Simulation summary

formula & space group & method & incompressibility [GPa] \\
\hline
V10Ga6C & P-31m, no. 162 & r²SCAN & 161 \\